{"compound": "BaSr₃Ca₉", "space_group": "Cc, #9", "method": "DFT (r2SCAN)", "mean Ba Bader volume [Å^3]": 44.5, "mean Sr Bader volume [Å^3]": 37.2, "mean Ca Bader volume [Å^3]": 52.1}
{"compound": "Ca2MoNi3P4", "space_group": "P-4m2", "method": "DFT (r2SCAN)", "ΔEf [eV per atom]": -0.8}